Computed values

Compound & Space group & System & Functional & Remark & Result & observed \\
\hline
Ba3ScAlO6 & Cmcm & - & SevenNet-0 (machine-learned potential) & - & volume per atom 16.1 Å³/atom & - \\
CdSe (100) surface & Pmmn & 4.3 Å thin film & r²SCAN & - & electron affinity χ 3.82 eV & CdSe (P63mc): electron affinity 4.95 eV (approximate value) \\
TiFe$_3$C & Pm-3m & - & r²SCAN & - & mean density of states in a window of roughly ±0.4 eV centred on E$_F$ 0.542 states/eV per atom & - \\
Ti$_3$RuPd$_4$ (110) surface & P4/mmm & 4.5 Å thin film & GGA-PBEsol & - & mean density of states in a window of roughly ±0.2 eV centred on E$_F$ 0.815 states/eV per atom & - \\
Sc$_2$ZrAlC & P4/mmm & - & PET-OMAD-S (machine-learned potential) & - & elastic constant C$_{44}$ 76.22 GPa; Hill-averaged Poisson ratio 0.187; longitudinal wave speed c$_L$ in a polycrystal 7.389 km s⁻¹; transverse sound velocity v$_t$ of the polycrystalline aggregate 4.585 km s⁻¹; Debye temperature from elastic constants 576.5 K & - \\
Nb$_4$Ru$_5$Zn (101) surface & P4/mmm & 12.3 Å thin film & MACE-MPA-0 (machine-learned potential) & - & E$_{surf}$ 2.24 J/m² & - \\
Mg$_3$V$_2$O$_8$ (0001) surface & R-3m & 13.7 Å thin film & r²SCAN & - & electron affinity χ 5.65 eV & - \\
InAl8 & I4/mmm & neutral In-on-Al antisite (next to 11 Al and 1 In), 27-atom cell, Al-rich & vdW-DF2 & - & energy of formation -0.08 eV & - \\
CaMg4Rh & Pmma & Ag substituting for Mg (6-fold site), 1 in 16 & r2SCAN-L & - & mean density of states in a window of roughly ±0.4 eV centred on E$_F$ 0.513 states/eV per atom & - \\
MnRuCoGa & F-43m & - & r²SCAN & - & formation energy -0.22 eV/atom & - \\
Y3Ir & Pnma & (010) surface, 4.6 Å film & GGA-PBEsol & - & E$_{surf}$ 0.98 J/m² & - \\
TaWV$_2$S$_8$ & Pmm2 & Al on the vanadium site (site 1 of 2), sublattice concentration 1/4 & DFT-LDA & doubtful: it includes the strain energy of another functional's geometry & substitution energy 2.02 eV & - \\
NbInS2 & P-6m2 & (11-20) surface, 4.9 Å film & r²SCAN & - & average nearest-neighbour interatomic distance 2.528 Å; distance between the top and bottom atomic planes of the slab 3.687 Å; minimum atomic pair distance r$_{min}$ 2.352 Å & - \\
CaSiN$_2$ (110) surface & I-42d & 3.7 Å thin film & GGA-PBEsol & - & electron affinity χ 2.09 eV & - \\
SnPt3S8 & - & neutral Sn-on-Pt antisite (site 1 of 2) in a sheet, 36-atom cell & GGA-PBEsol & - & VBM depth below vacuum 6.21 eV & - \\
BaScAu (100) surface & P4/nmm & 9.6 Å thin film & rev-vdW-DF2 & - & mean density of states in a window of roughly ±0.2 eV centred on E$_F$ 1.451 states/eV per atom & - \\
W$_2$Mo$_5$ & I4/mmm & neutral W-site vacancy, 35 atoms per supercell & GGA-PBEsol & - & mean density of states in a window of roughly ±0.4 eV centred on E$_F$ 0.591 states/eV per atom & - \\
LiMn$_3$S$_4$F$_2$ & P-3m1 & Se on the S site (3-fold site), sublattice concentration 1/12 & GGA-PBEsol & - & mean density of states in a window of roughly ±0.4 eV centred on E$_F$ 0.316 states/eV per atom; spin polarisation of the electronic states near the Fermi level 64.03 %; net μ$_{spin}$ per cell 35.92 μB; largest single-site spin moment (m$_{max}$) 4.519 μB & - \\
ScHf$_5$N$_6$ & C2/m & neutral N-site vacancy (site 1 of 2), 36 atoms per supercell & r2SCAN+SOC & - & mean density of states in a window of roughly ±0.4 eV centred on E$_F$ 0.292 states/eV per atom & - \\
Co5Pt2 & C2/m & - & r²SCAN & doubtful: it includes the strain energy of another functional's geometry & formation energy -0.08 eV/atom & - \\
CaIr$_2$Sn$_2$ & P4/nmm & neutral Ir-site vacancy (4-fold site), 30-atom cell, chemical potentials of the pure elements & GGA-PBEsol & - & energy of formation 0.54 eV & - \\
BaCuGa$_2$ (001) surface & Cmcm & 14.2 Å thin film & EV93 & - & WF 2.62 eV & - \\
MnFe$_4$Co & P3m1 & - & GAM & - & mean density of states in a window of roughly ±0.2 eV centred on E$_F$ 1.402 states/eV per atom & - \\
SrNb$_7$O$_9$ & P4/mmm & neutral Nb-site vacancy (site 2 of 3), 34 atoms per supercell & optB88-vdW & - & mean density of states in a window of roughly ±0.4 eV centred on E$_F$ 0.250 states/eV per atom & - \\
SiTe & R-3m & 2D form, 2 layers thick & r2SCAN-L & - & theoretical band gap 0.00 eV & bulk SiTe (amorphous): optical gap 1.24 eV (mobility edge to mobility edge transition, pump-probe reflectivity) \\
LiH2N & C2/c & sheet, 2 layers & r2SCAN+D3(BJ) & - & cleaving energy 0.31 J/m² & - \\
Ta4Nb & I4/m & - & rev-vdW-DF2 & - & mean density of states in a window of roughly ±0.2 eV centred on E$_F$ 1.381 states/eV per atom & - \\
Rb$_2$TeO$_2$F$_4$ (110) surface & C2/m & 5.2 Å thin film & r2SCAN+D4 & - & E$_{surf}$ 0.27 J/m² & - \\
SrV$_2$O$_6$ (010) surface & C2/m & 7.3 Å thin film & r²SCAN & - & theoretical band gap 2.96 eV & - \\
chalcopyrite CuGaSe2 & I-42d & Nb substituting for Cu, 1 in 10 & r²SCAN & - & a-axis lattice constant 5.638 Å; cell length c 11.20 Å; mean dopant-site bond length (CN = 4) 2.495 Å; relative variation of the volume per atom 2.039 % & - \\
RuCo$_4$Al$_5$ (110) surface & P4/mmm & 8.1 Å thin film & HSEsol & - & theoretical band gap 0.00 eV & - \\
Na$_5$HCl$_4$ & I4/mmm & - & GGA-PBEsol & without LO-TO splitting & maximum zone-center phonon frequency (no LO-TO splitting) 714 cm-1 & - \\